Compound, Space group, Functional, Result
HfLiRbS3, Cmcm, DFT-r2SCAN, me* (DOS) 1.7 m_e; Nc at room temperature 5.8e+19 cm⁻³; energy separation between the two lowest conduction bands 0.89 eV; hole effective mass mh* 0.60 m_e; DOS effective mass m*_DOS (holes) 1.0 m_e; hole effective density of states (Nv) at room temperature 2.6e+19 cm⁻³
C24H26N4O14Zn, P-1, r2SCAN+rVV10, me* (DOS) 13 m_e; Nc at room temperature 1.2e+21 cm⁻³; energy separation between the two lowest conduction bands 0.05 eV; DOS effective mass m*_DOS (holes) 16 m_e; hole effective density of states (Nv) at room temperature 1.5e+21 cm⁻³; energy separation ΔE to the next valence band 0.34 eV
Li4Be3(PO4)3Cl, P-43n, DFT-r2SCAN, me* (DOS) 0.56 m_e; Nc at room temperature 1.1e+19 cm⁻³; energy separation between the two lowest conduction bands 1.60 eV; hole effective mass mh* 12 m_e; DOS effective mass m*_DOS (holes) 19 m_e; hole effective density of states (Nv) at room temperature 2e+21 cm⁻³
Fe5K17O16, Cm, r2SCAN+U, me* (DOS) 0.39 m_e; Nc at room temperature 6.1e+18 cm⁻³; energy distance to the next-lowest conduction band with the same spin orientation 0.28 eV; ΔE from CBM to opposite-spin CBM 0.04 eV; hole effective mass mh* 22 m_e; DOS effective mass m*_DOS (holes) 10 m_e
BiCoTh, F-43m, DFT-r2SCAN, me* (DOS) 2.0 m_e; Nc at room temperature 6.9e+19 cm⁻³; energy separation between the two lowest conduction bands 0.33 eV; hole effective mass mh* 1.3 m_e; DOS effective mass m*_DOS (holes) 5.4 m_e; hole effective density of states (Nv) at room temperature 3.1e+20 cm⁻³
HgTm2Se4, Fd-3m, r2SCAN+rVV10, me* (DOS) 0.064 m_e; Nc at room temperature 4.1e+17 cm⁻³; energy separation between the two lowest conduction bands 1.36 eV; hole effective mass mh* 0.76 m_e; DOS effective mass m*_DOS (holes) 1.9 m_e; hole effective density of states (Nv) at room temperature 6.7e+19 cm⁻³
InAgSiSe4, I-4, r2SCAN+rVV10, me* (DOS) 0.22 m_e; Nc at room temperature 2.6e+18 cm⁻³; energy separation between the two lowest conduction bands 1.45 eV; hole effective mass mh* 1.1 m_e; DOS effective mass m*_DOS (holes) 2.0 m_e; hole effective density of states (Nv) at room temperature 7.1e+19 cm⁻³
Ra2ScNpO6, Fm-3m, DFT-r2SCAN, me* (DOS) 21 m_e; Nc at room temperature 2.4e+21 cm⁻³; energy distance to the next-lowest conduction band with the same spin orientation 0.00 eV; hole effective mass mh* 5.1 m_e; DOS effective mass m*_DOS (holes) 5.0 m_e; hole effective density of states (Nv) at room temperature 2.8e+20 cm⁻³